Q: What does vdW-DF-C09 give for In at the Ge position (In_Ge) in Sr3GeO5 (space group I4/mcm) (on 1 of 4 sublattice sites) (remark: doubtful: it includes the strain energy of another functional's geometry)?
A: The energy of substitution is 3.27 eV.

Q: What does vdW-DF3-opt1 give for Bi at the S position (Bi_S) in V2CS2 (space group R-3m) (on 1 of 14 sublattice sites) (remark: doubtful: it includes the strain energy of another functional's geometry)?
A: The energy of substitution is 1.21 eV.

Task: estimate the AM05 result for Li substituting for Ag (next to 3 Ag, 12 Au and 1 Sr) in SrAu8Ag3 (space group Cm) (1 in 9) (remark: doubtful: it includes the strain energy of another functional's geometry).
Answer: energy of substitution -0.80 eV

Q: What does DFT (r2SCAN) give for Cr at the Co position (Cr_Co) in Cu2CoSiO5 (space group C2/m) (on 1 of 4 sublattice sites)?
A: The energy of substitution is -2.23 eV.

Task: estimate the SevenNet-l3i5 (machine-learned potential) result for Ni substituting for Ir (site 3 of 3) in RuIr3 (space group C2/m) (1 in 24).
Answer: energy of substitution 0.41 eV

Task: estimate the MACE-MPA-0 (machine-learned potential) result for Se at the Te position (Se_Te) in ScPd5Te (space group P4/mmm) (on 1 of 4 sublattice sites).
Answer: energy of substitution 0.33 eV

Q: What does rev-vdW-DF2 give for Hg at the In position (Hg_In) in HfPdIn (space group P31m) (on 1 of 9 sublattice sites) (remark: doubtful: it includes the strain energy of another functional's geometry)?
A: The energy of substitution is 0.33 eV.

Q: What does r²SCAN+rVV10 give for Br at the P position (Br_P) (site 2 of 5) in BeP2 (space group C2/c) (on 1 of 32 sublattice sites)?
A: The energy of substitution is 1.84 eV.

Q: What does AM05 give for Pb at the Sb position (Pb_Sb) (site 2 of 2) in La8Sb5Te (space group I-4) (on 1 of 10 sublattice sites) (remark: doubtful: it includes the strain energy of another functional's geometry)?
A: The energy of substitution is 1.32 eV.

Task: estimate the DFT (r2SCAN) result for Mo at the Zn position (Mo_Zn) in kesterite Cu2ZnGeS4 (on 1 of 4 sublattice sites).
Answer: energy of substitution 2.39 eV

Task: estimate the vdW-DF3-opt2 result for P at the N position (P_N) (next to 2 Ge and 2 Si) in SnGe2Si3N8 (space group Imm2) (on 1 of 16 sublattice sites) (remark: doubtful: it includes the strain energy of another functional's geometry).
Answer: energy of substitution 3.39 eV

Q: What does rVV10 give for As substituting for S (site 3 of 4) in W2MoVS8 (space group Imm2) (1 in 16)?
A: The energy of substitution is 2.18 eV.

Task: estimate the hybrid DFT (HSE06) result for Cu at the Mn position (Cu_Mn) in MnIn2S2Se2 (space group Cm) (on 1 of 4 sublattice sites) (remark: doubtful).
Answer: energy of substitution 2.35 eV

Task: estimate the MACE-MPA-0+D3(BJ) (machine-learned potential) result for P at the B position (P_B) (site 1 of 5) in MgB7 (space group C2/m) (on 1 of 56 sublattice sites).
Answer: energy of substitution 1.94 eV

Task: estimate the DFT (PBEsol) result for vanadium at the Ta position (next to 2 Mo, 2 Ta and 4 W) in Ta3W3Mo2 (space group Amm2) (on 1 of 12 sublattice sites).
Answer: energy of substitution 0.13 eV

Task: estimate the r²SCAN+rVV10+SOC result for Pb at the Al position (Pb_Al) (next to 6 Al and 8 Ru) in Ru3CuAl4 (space group Pmmm) (on 1 of 16 sublattice sites) (remark: doubtful: it includes the strain energy of another functional's geometry).
Answer: energy of substitution 3.31 eV

Task: estimate the r²SCAN+SOC result for Ge at the Sn position (Ge_Sn) (site 2 of 3) in La2Pt3AgSn4 (space group P-4m2) (on 1 of 16 sublattice sites).
Answer: energy of substitution 0.07 eV

Task: estimate the hybrid DFT (HSE06) result for Zr at the Ti position (Zr_Ti) (next to 4 Co, 4 Mo and 6 Ti) in Ti4MoCo3 (space group P4/mmm) (on 1 of 16 sublattice sites).
Answer: energy of substitution 0.65 eV

Q: What does DFT (r2SCAN) give for Te at the Br position (Te_Br) (2-fold site) in KBr3 (space group R-3m) (on 1 of 24 sublattice sites)?
A: The energy of substitution is 1.01 eV.

Q: What does hybrid DFT (HSE06) give for In at the Al position (In_Al) (site 3 of 4) in TiNi2Al5 (space group P2/m) (on 1 of 20 sublattice sites)?
A: The energy of substitution is 0.94 eV.

Q: What does PET-OMat-S (machine-learned potential) give for As at the Mg position (As_Mg) in Mg2SiO4 (space group I41/amd) (on 1 of 8 sublattice sites)?
A: The energy of substitution is 6.63 eV.

Q: What does mBEEF give for Ni at the Sc position (Ni_Sc) in B1 ScS (on 1 of 16 sublattice sites) (remark: doubtful: it includes the strain energy of another functional's geometry)?
A: The energy of substitution is 1.59 eV.

Task: estimate the HSE06+D3(BJ) result for Ge at the S position (Ge_S) in 2H-WS2 (on 1 of 16 sublattice sites).
Answer: energy of substitution 4.12 eV

Q: What does hybrid DFT (HSE06) give for Ag at the Au position (Ag_Au) in ScAuSnS2Se (space group Cmcm) (on 1 of 6 sublattice sites) (remark: doubtful: it includes the strain energy of another functional's geometry)?
A: The energy of substitution is -0.02 eV.

Q: What does MACE-MPA-0 (machine-learned potential) give for Cd substituting for In in famatinite-type InGa3P4 (space group I-42m) (1 in 4)?
A: The energy of substitution is 0.12 eV.

Q: What does r²SCAN+SOC give for Cd at the Pd position (Cd_Pd) in SrPdGe3 (space group I4mm) (on 1 of 5 sublattice sites) (remark: doubtful: it includes the strain energy of another functional's geometry)?
A: The energy of substitution is 1.60 eV.

Task: estimate the r²SCAN+D3(BJ)-ATM result for Ga substituting for Zn in ZnTa2N4 (space group I41/amd) (1 in 4).
Answer: energy of substitution -0.49 eV

Q: What does DFT (r2SCAN) give for Ge at the Sb position (Ge_Sb) in Sc2SbO2 (space group I4/mmm) (on 1 of 5 sublattice sites)?
A: The energy of substitution is 0.87 eV.

Q: What does BEEF-vdW give for Hg substituting for Ga in ZrCu2Ga (space group Fm-3m) (1 in 8) (remark: doubtful)?
A: The energy of substitution is 0.87 eV.

Task: estimate the PET-OMat-S (machine-learned potential) result for W substituting for Nb in Ta5NbRh2 (space group P-4m2) (1 in 4).
Answer: energy of substitution 0.40 eV

Q: What does DFT (LDA) give for Au at the Pt position (Au_Pt) in 1T-PtSe2 (space group P-3m1) (on 1 of 9 sublattice sites) (remark: doubtful: it includes the strain energy of another functional's geometry)?
A: The energy of substitution is 1.09 eV.

Q: What does PET-OMat-S (machine-learned potential) give for B at the C position (B_C) in Cs2MnFeC6N6 (space group I4/mmm) (on 1 of 12 sublattice sites)?
A: The energy of substitution is 0.46 eV.